1. Ni(iPr-dad)2 adsorbed on Al/Ni-terminated NiAl(110) precovered with 0.6 iPr-dad per nm², 1.64 nm² cell, iPr-dad: 1,4-diisopropyl-1,4-diazabutadiene: rev-vdW-DF2 (remark: this method missed its lab check on clean surfaces) ΔE_ads (negative for stable adsorption) -1.19 eV, adsorption energy penalty vs. the clean surface (positive = weaker binding) -0.03 eV
2. amorphous In-Ga-Zn oxide (In:Ga:Zn = 2:1:3), O atom (bonded to 2 In and 2 Zn; 3.00 Å from the defect) at interstitial H (charge -1; as H on metal; nearest metals Zn at 1.7 Å, Zn at 1.7 Å, Zn at 2.6 Å, Zn at 2.7 Å and Zn at 3.0 Å): HSE06 on r2SCAN geometries (remark: such values missed their lab check; a learned potential made the glass; usually not the lowest form at this charge; includes a lasting rearrangement of the glass) ¹⁷O NMR quadrupolar coupling parameter C_Q 2.34 MHz
3. reaction ScBr3* + SiH3* → ScBr2* + SiH3Br* on Sc/Si-terminated ScSi(010) (axes c < a < b): optB88-vdW//rev-vdW-DF2 (remark: the same calculation in rev-vdW-DF2 missed its lab check; no saddle, and the path may rise further) top of the proposed energy profile, referenced to the individually adsorbed reactants 2.04 eV
4. amorphous HfO₂ surface at a coverage of 6.7 F atoms per nm², Cl atom (bonded to B) of intact adsorbed BCl3, coverage 0.84 per nm²: PBEsol ΔSCF on r2SCAN+rVV10 geometries (remark: not checked against measurements; one small patch, and a learned potential made the glass; the surface is metastable, as it has a lower form) chemical shift ΔEb of the chlorine 2p3/2 binding energy relative to chlorine bonded to boron in BCl₃ vapour -2.31 eV
5. Sb located at the Σ5 (001) twist grain boundary of bcc Mo, one solute atom per 0.99 nm²: r²SCAN (remark: this method missed its lab check) E_seg at the most favorable segregation site, relative to a substitutional site in bulk Mo (negative if bound) -0.82 eV
6. ZnTe (F-43m), Al on Zn's site next to N on Te's site, charge 0, C3v symmetry, local vibrational mode: the highest of 4 found about its light atoms, shared by the defect's Al and N: HSE06 at r2SCAN's lattice (remark: further local modes may be missing) harmonic frequency calculated in the 64-atom host supercell with one k-point 661 cm^-1
7. alpha-Al2O3 (R-3c), Y on Al's site next to Y on Al's site, charge +2, spin 1, about C1 symmetry, nucleus: O with 2 Al at 1.86 to 1.95 Å and 2 Y at 2.13 to 2.25 Å, 6.0 Å from the atom with the most spin: r2SCAN on HSE06 geometries electric quadrupole interaction constant eQV_zz/h of O-17 -4.30 MHz, site spin magnetisation (Voronoi-cell integration) 0.281 electrons
8. hafnium zirconate (HfZrO₄) (Pc), Pt atom occupying a Hf lattice site (Pt_Hf), polar orthorhombic phase, Hf and Zr in alternate (001) planes, charge -1, spin 1/2, about C1 symmetry, nucleus: Zr with 7 O at 2.03 to 2.28 Å, 3.22 Å from the atom with the most spin: PBEsol on HSE06 geometries (remark: hardly checked against measurements for such a metal; the isotropic part is numerically unsure by about 3 MHz; the isotropic part lacks core polarization) ⁹¹Zr isotropic hyperfine coupling constant 3.19 MHz
9. W(110) clean surface, reaction SiCl4 → SiCl3* + Cl* (dissociative adsorption), 1.13 nm² cell: r2SCAN+rVV10 (remark: not checked against measurements; other bonds change too) product energy referenced to the separated reactants -3.79 eV
10. one H₂S molecule on a freestanding single h-BN layer with a 10-atom fused double-ring pore whose 8 rim atoms are each mono-H-terminated, the relaxed defect's two sides differ, and one is called the upper, at the transition state for passing through: r2SCAN+rVV10 7th highest harmonic wavenumber of the guest species (membrane atoms fixed) 119 cm^-1
11. SiO₂/4H-SiC(11̄00) interface, Si atom (bonded to 4 O at 1.60 to 1.64 Å; 4.8 Å from the defect's centre; 4.0 Å into the amorphous SiO2 from the other interface) at interstitial C (charge 0; 5.7 Å into the amorphous SiO2 from the interface) in a stack: PBEsol ΔSCF on HSE06 geometries (remark: atoms' shifts narrowly missed their lab check; one small model of the interface; the frozen core made Si's shifts 12% too large in test molecules; includes this model's interface dipole) Si 2p CLS vs. the mean BE inside defect-free 4H-SiC 2.46 eV, initial-state term of the Si 2p XPS chemical shift, measured from the mean peak position within the 4H-SiC of the defect-free model 0.96 eV, Si 2p final-state shift with respect to the mean line in the interior of pristine 4H-SiC 1.50 eV
12. O vacancy near the interface of an amorphous Al₂O₃ layer on a MoS₂ monolayer, 5.3 Å into the amorphous Al2O3 from interface 2, at a site bonded to 3 Al: HSE06+D3(BJ) (remark: one site in one model; one charge is only metastable; a nearby site is lower; a lower state of another sort isn't counted; not converged with the cell's size; a lower structure may be missing; this method missed its lab check) +2/+1 transition energy above the valence-band top of single-layer MoS₂ 3.42 eV, (+2/+1) CTL below the CBM of monolayer MoS₂ -1.30 eV, thermodynamic transition level ε(+2/+1) relative to the valence band maximum of amorphous Al₂O₃ 4.30 eV, (+2/+1) charge transition level below the CBM of amorphous Al₂O₃ 1.13 eV, +2/0 transition energy above the valence-band top of single-layer MoS₂ 2.77 eV, (+2/0) CTL below the CBM of monolayer MoS₂ -0.65 eV
13. CH3 adsorbed on Rh(211) precovered with 1.7 hfac per nm², 1.78 nm² cell, hfac: hexafluoroacetylacetonate: optB88-vdW//rev-vdW-DF2 (remark: the same calculation in rev-vdW-DF2 missed its lab check on clean surfaces; the layer has a lower arrangement that the search missed; the search may have missed a lower arrangement of the layer) ΔE_ads (negative for stable adsorption) -2.42 eV
14. α-cristobalite SiO2(101) with 4.9 single silanols per nm², Cl atom (bonded to Al; accepting 2 H bonds from O) of intact adsorbed [AlMe2Cl]2, coverage 0.61 per nm²: PBEsol ΔSCF on r2SCAN+rVV10 geometries (remark: its lab check passed, but had no case like this; partly dissociated, with a bond stretched by over 18%) Cl 2p3/2 binding energy (referenced to the vacuum level of the adsorbate-free surface, calibrated to one measured line) 204.76 eV
15. ZrN (100) surface, bare before adsorption, with 7.2 × 10¹⁴ Br atoms/cm² adsorbed, reaction Br(g) → Br(surface), 0.84 nm² cell: r2SCAN+rVV10 (remark: not checked against measurements) coverage-averaged reaction energy, 0 → this coverage -3.89 eV
16. MoF₆ adsorption on fluorinated bixbyite In₂O₃(111), bridging F coverage 3.4 nm⁻², coverage 0.56 per nm², intact: RPBE-D3//r2SCAN+rVV10 (remark: not checked against measurements; at best metastable, as a reacted form is lower in r2SCAN+rVV10; a bond of the surface opens) binding energy to the surface (negative if bound) -0.52 eV